At the PBEsol level, MgRbP (P4/nmm) shows an elastic stiffness constant C13 of 15.94 GPa, an elastic stiffness constant C33 of 35.98 GPa, an elastic stiffness constant C44 of 13.78 GPa, an isotropic Poisson ratio (VRH) of 0.217, a longitudinal sound velocity vl (polycrystalline) of 4.267 km/s and an aggregate shear-wave velocity VS of 2.564 km/s.

At the PBEsol level, Mg3CdZn2S6 (P3m1) shows an elastic stiffness constant C13 of 44.54 GPa, an elastic stiffness constant C33 of 107.3 GPa, an elastic stiffness constant C44 of 17.90 GPa, an isotropic Poisson ratio (VRH) of 0.350, a longitudinal sound velocity vl (polycrystalline) of 5.323 km/s and an aggregate shear-wave velocity VS of 2.557 km/s.

According to optB88-vdW, AlAsSnSe (P3m1) has an elastic stiffness constant C13 of 15.25 GPa, an elastic stiffness constant C33 of 28.84 GPa, an elastic stiffness constant C44 of 12.02 GPa and an isotropic Poisson ratio (VRH) of 0.245.

According to PBEsol, InAu2 (I4/mmm) has an elastic stiffness constant C13 of 107.2 GPa, an elastic stiffness constant C33 of 237.9 GPa, an elastic stiffness constant C44 of 21.39 GPa, a Drude plasma energy ħω_p averaged over directions of 8.198 eV, an unscreened plasma energy in the basal plane of 8.333 eV and an ωp ∥ c of 7.923 eV.

At the HSE06 level, InPd2Ta (P4/mmm) shows an elastic stiffness constant C13 of 145.9 GPa, an elastic stiffness constant C33 of 221.2 GPa, an elastic stiffness constant C44 of 87.89 GPa, an isotropic Poisson ratio (VRH) of 0.360, a longitudinal sound velocity vl (polycrystalline) of 4.308 km/s and an aggregate shear-wave velocity VS of 2.012 km/s.

According to PBEsol, Mo2VNb (P4/mmm) has an elastic stiffness constant C13 of 152.6 GPa, an elastic stiffness constant C33 of 398.6 GPa, an elastic stiffness constant C44 of 59.62 GPa, an isotropic Poisson ratio (VRH) of 0.345, a longitudinal sound velocity vl (polycrystalline) of 6.131 km/s and an aggregate shear-wave velocity VS of 2.986 km/s.

According to HSE06, Pt2YMg (P4/mmm) has an elastic stiffness constant C13 of 85.90 GPa, an elastic stiffness constant C33 of 205.3 GPa, an elastic stiffness constant C44 of 42.50 GPa, an isotropic Poisson ratio (VRH) of 0.334, a longitudinal sound velocity vl (polycrystalline) of 4.011 km/s and an aggregate shear-wave velocity VS of 2.004 km/s.

At the PBEsol level, PdSrP (P-6m2) shows an elastic stiffness constant C13 of 43.90 GPa, an elastic stiffness constant C33 of 102.8 GPa, an elastic stiffness constant C44 of 33.03 GPa, a Drude plasma energy ħω_p averaged over directions of 4.925 eV, an unscreened plasma energy in the basal plane of 5.914 eV and an ωp ∥ c of 1.681 eV.